First-principles data

Crystal	Symmetry	Method	Film's extinction coefficient k at 365 nm	Film's refractive index n at 365 nm
PbTiS2	R-3m	r2SCAN+rVV10, with independent particles	1.47	2.21
double perovskite Ba2O6ReY	-	r2SCAN, with independent particles	0.19	2.62